Calculated properties

Cu2FeO3 [Pc, No. 7] / PBE+U / lattice constant a: 5.516 Å / lattice constant b: 5.546 Å / lattice constant c: 9.811 Å / β of the conventional cell: 119.7 °
ordered Sn0.3Ge0.4Si0.3 [Cm, No. 8], (100) plane strained biaxially by -0.8% / PBE / longest distance from Sn to its first shell of neighbours: 2.670 Å / strain normal to the (100) plane: 0.397 %
BiRuAl2O6 [R3] / PBEsol / density: 7.280 g/cm³ / mean distance to the nearest neighbour: 1.941 Å / lattice constant a: 5.200 Å / lattice constant c: 13.44 Å / mean distance from the Ru site to its 6 nearest neighbours: 2.083 Å
CdZn5S6 [P3m1], at 1 GPa / r2SCAN / mean electron effective mass: 0.20 m_e
half-Heusler TiCoSb [F-43m, No. 216], pressurized to 6 GPa / B3LYP / theoretical band gap: 2.02 eV
ordered W0.5Mo0.5B [I-4m2, No. 119] / PBEsol / formation energy: -0.50 eV/atom
PbZnSeTe [R3m, No. 160] / PBE / lowest optical phonon at the zone centre (negative if imaginary): 19.17 cm⁻¹
LaTaO4 [P-4m2, No. 115] / HSE06@PBE / theoretical band gap: 3.93 eV